Simulation summary

gaseous Zn(allyl)Cl, name: (allyl)chlorozinc
functional: binary-encounter-Bethe (BEB) theory on G0W0 levels//ωB97X-D3(BJ)
remark: not checked against measurements
electron-impact total ionization cross section (TICS) at 70 eV: 14.2 Å²
electron-impact total ionization cross section (TICS) at 100 eV: 13.9 Å²
electron-impact total ionization cross section (TICS) at 200 eV: 11.3 Å²
electron-impact total ionization cross section (TICS) at 500 eV: 6.97 Å²
electron-impact total ionization cross section (TICS) at 1000 eV: 4.36 Å²

gaseous V(NtBu)I3, name: (tert-butylimido)triiodovanadium
functional: binary-encounter-Bethe (BEB) theory on Hartree-Fock orbitals with an ωB97M-V threshold
remark: not checked against measurements; its ionization threshold is unsure
electron-impact total ionization cross section (TICS) at 70 eV: 29.4 Å²
electron-impact total ionization cross section (TICS) at 100 eV: 27.9 Å²
electron-impact total ionization cross section (TICS) at 200 eV: 21.4 Å²
electron-impact total ionization cross section (TICS) at 500 eV: 12.3 Å²
electron-impact total ionization cross section (TICS) at 1000 eV: 7.37 Å²